HSE06 gives LiSrGe2 [Pnma] (r2SCAN structure, axes b < a < c) a Sharvin conductance per unit area through the (001) plane of 0.108 ×10¹⁵ S/m², a Sharvin conductance per unit area through the (100) plane of 0.282 ×10¹⁵ S/m², a Sharvin conductance per unit area through the (010) plane of 0.310 ×10¹⁵ S/m², a Sharvin conductance per unit area through the (110) plane of 0.285 ×10¹⁵ S/m², a Sharvin conductance per unit area through the (101) plane of 0.247 ×10¹⁵ S/m² and a Sharvin conductance per unit area through the (011) plane of 0.292 ×10¹⁵ S/m². r2SCAN+SOC gives Sc3MgRu2 [P4/mmm] (r2SCAN structure) a Sharvin conductance per unit area through the (001) plane of 0.553 ×10¹⁵ S/m², a Sharvin conductance per unit area through the (100) plane of 0.521 ×10¹⁵ S/m², a Sharvin conductance per unit area through the (110) plane of 0.591 ×10¹⁵ S/m², a Sharvin conductance per unit area through the (101) plane of 0.568 ×10¹⁵ S/m² and a Sharvin conductance per unit area through the (111) plane of 0.605 ×10¹⁵ S/m². LAK gives C54 titanium digermanide [Fddd, no. 70] (a shortest, b intermediate, c longest) (remark: not checked against measurements) a Sharvin conductance per unit area through the (111) plane of 0.545 ×10¹⁵ S/m² and a direction-averaged specific Sharvin conductance of 0.532 ×10¹⁵ S/m². r2SCAN predicts that LaNi4B [P6/mmm] (r2SCAN structure) has a Sharvin conductance per unit area through the (0001) plane of 0.659 ×10¹⁵ S/m², a Sharvin conductance per unit area through the (10-10) plane of 0.299 ×10¹⁵ S/m², a Sharvin conductance per unit area through the (11-20) plane of 0.300 ×10¹⁵ S/m² and a Sharvin conductance per unit area through the (10-11) plane of 0.447 ×10¹⁵ S/m².